Within TM, IrB2 (space group Pmmn) is found to have a near-Fermi-level density of states (DOS, window half-width ≈ 0.2 eV) of 0.280 states/eV per atom.